Calculated properties

Formula; Space group; Functional; Result
PdTeI2; P-1; HSE; theoretical energy gap 0.56 eV
magnesium mercury tin phosphide (MgHgSn2P4); No. 82; r2SCAN+rVV10; "stiffness matrix element C11 92.2 GPa; stiffness matrix element C12 53.9 GPa; stiffness matrix element C13 54.0 GPa; stiffness matrix element C33 90.3 GPa; stiffness matrix element C44 41.5 GPa; stiffness matrix element C66 41.0 GPa"
Np2O4F; R-3m; HSE; theoretical energy gap 0.00 eV
Al2Te2IBr; No. 8; r2SCAN+rVV10 shifted to the HSE06 gap; "direct optical absorption onset E_onset at 1 μm⁻¹ 3.36 eV; theoretical onset–gap separation (E_onset − E_gap) 0.74 eV; direct optical absorption onset E_onset at 10 μm⁻¹ 4.02 eV; coefficient of direct absorption for 589 nm light 0.00 per μm; theoretical maximum power conversion efficiency of a 0.5 μm thick solar cell from direct absorption 2.9 %"
barium samarium oxide (BaSm2O4); No. 62; r²SCAN; "Ba 5p electron count per atom (filled states) 5.9; occupied Ba 5p band center relative to the valence band maximum -10.75 eV; Sm 5d electron count per atom (filled states) 1.3; occupied Sm 5d band center relative to the valence band maximum -1.81 eV; O 2p electron count per atom (filled states) 5.0; occupied O 2p band center relative to the valence band maximum -1.21 eV"
strontium cobalt nitride (Sr3CoN3); No. 176; r²SCAN; "density-of-states mass of conduction electrons 0.60 m₀; electron effective density of states (Nc) at 300 K 1.2e+19 cm^-3; separation between the lowest conduction band and the next one of the same spin 0.60 eV; effective mass of holes 4.1 m₀; hole DOS effective mass 5.5 m₀; effective density of states in the valence band at 300 K 3.3e+20 cm^-3"
Tm2Zn17 intermetallic; No. 194; r²SCAN; "Tm 5d electron count per atom (filled states) 3.1; centre of gravity of the occupied Tm 5d states with respect to the Fermi energy -2.24 eV; Zn 3d electron count per atom (filled states) 10; centre of gravity of the occupied Zn 3d states with respect to the Fermi energy -7.83 eV"
V3Ir4Al8; Pm-3m; r²SCAN; "ε_2^inter(0.5 eV) 66; ε_2^inter(0.75 eV) 26; ε_2^inter(1 eV) 19; ε_2^inter(1.25 eV) 24; ε_2^inter(1.5 eV) 22; ε_2^inter(2 eV) 12"
NiTiO3; P1; r2SCAN+U; "stiffness matrix element C44 89.3 GPa; stiffness matrix element C55 90.7 GPa; stiffness matrix element C66 94.0 GPa; stiffness matrix element C14 12.8 GPa; stiffness matrix element C15 0.7 GPa; stiffness matrix element C16 1.5 GPa"
TaRu intermetallic; No. 51; r²SCAN; "ε_2^inter(0.5 eV) 48; ε_2^inter(0.75 eV) 41; ε_2^inter(1 eV) 31; ε_2^inter(1.25 eV) 38; ε_2^inter(1.5 eV) 33; ε_2^inter(2 eV) 28"
C26H48Cl2P2Pd; No. 1; r2SCAN+rVV10; "stiffness matrix element C44 8.1 GPa; stiffness matrix element C55 7.4 GPa; stiffness matrix element C66 4.9 GPa; stiffness matrix element C14 0.4 GPa; stiffness matrix element C15 0.1 GPa; stiffness matrix element C16 1.4 GPa"
Nb6WIr intermetallic; No. 38; r²SCAN; "zz component of the W electric-field-gradient tensor in its principal axis system -13.3 ×10²¹ V/m²; (V_xx − V_yy)/V_zz at the W site 0.02"
Sc6As2TeS3; C2/m; r²SCAN; E_form -1.79 eV atom⁻¹
NbSr3As3O; No. 62; r2SCAN+rVV10; "Nb–O nearest-neighbor distance 1.88 Å; Nb–As nearest-neighbor distance 2.44 Å; Sr–O nearest-neighbor distance 2.50 Å"
Sc2TaMn5B2; P4/mbm; r²SCAN; magnetic moment 0.97 μB/atom
platinum copper germanide (Pt4Cu5Ge); No. 2; r²SCAN; electronic density of states at the Fermi level N(E_F) 0.28 per eV per atom